DFT results

| Formula | Symmetry | Case | Method | PKA kinetic energy at t = 435.08 fs [eV] | PKA kinetic energy at t = 653.93 fs [eV] | PKA kinetic energy at t = 977.42 fs [eV] |
|---|---|---|---|---|---|---|
| InP (indium(III) phosphide) | F-43m | recoiling P atom, single 15.7 eV recoil along [0.17 -1 0.01] in a 144-atom cell at 0 K, 4-fold In coordination, launched 48° from the vector to a bonded neighbour, initial line of flight passing 1.7 Å from the In atom 4.6 Å ahead | r²SCAN molecular dynamics | 0.42 | 0.10 | 0.10 |